Computed values

According to DFT (r2SCAN), Sc2Mg3Zr2 (Cmmm) has a mean Bader charge (Sc) of 0.99 e, a mean Bader charge (Mg) of -0.23 e and a mean Bader charge (Zr) of -0.65 e. According to DFT (r2SCAN), La3Mg2Co (#65) has a mean Bader charge (La) of 0.76 e, a mean Bader charge (Mg) of -0.44 e and a mean Bader charge (Co) of -1.40 e. According to r2SCAN+rVV10, NH4InI4 (I41/a) has a mean Bader charge (N) of -1.14 e, a mean Bader charge (H) of 0.48 e, a mean Bader charge (In) of 1.19 e and a mean Bader charge (I) of -0.49 e. According to DFT (r2SCAN), MgZr5 (#189) has a mean Bader charge (Mg) of 1.41 e and a mean Bader charge (Zr) of -0.28 e. At the DFT (r2SCAN) level, Ag6SeS2 (#12) shows a mean Bader charge (Ag) of 0.33 e, a mean Bader charge (Se) of -0.63 e and a mean Bader charge (S) of -0.67 e. At the r2SCAN+rVV10 level, C17H20O2 (#2) shows a mean Bader charge (C) of 0.12 e, a mean Bader charge (H) of 0.02 e and a mean Bader charge (O) of -1.19 e. According to DFT (r2SCAN), YHfRu2 (Fm-3m) has a mean Bader charge (Y) of 1.53 e, a mean Bader charge (Hf) of 1.49 e and a mean Bader charge (Ru) of -1.51 e. At the DFT (r2SCAN) level, BaGe2O5 (Cmce) shows a mean Bader charge (Ba) of 1.63 e, a mean Bader charge (Ge) of 2.48 e and a mean Bader charge (O) of -1.32 e. At the r2SCAN+rVV10 level, C12H8ClNO2S2 (#2) shows a mean Bader charge (C) of 0.00 e, a mean Bader charge (H) of 0.09 e, a mean Bader charge (O) of -0.50 e, a mean Bader charge (N) of 0.32 e, a mean Bader charge (S) of 0.11 e and a mean Bader charge (Cl) of -0.27 e. At the DFT (r2SCAN) level, HfZrZn17 (R3m) shows a mean Bader charge (Hf) of 1.47 e, a mean Bader charge (Zr) of 1.45 e and a mean Bader charge (Zn) of -0.17 e. According to r2SCAN+rVV10, RbAgPtCl6 (#149) has a mean Bader charge (Rb) of 0.89 e, a mean Bader charge (Ag) of 0.63 e, a mean Bader charge (Pt) of 1.10 e and a mean Bader charge (Cl) of -0.44 e. According to r2SCAN+rVV10, C15H13FN2S (#2) has a mean Bader charge (C) of 0.15 e, a mean Bader charge (H) of 0.07 e, a mean Bader charge (N) of -1.30 e, a mean Bader charge (S) of 0.14 e and a mean Bader charge (F) of -0.70 e.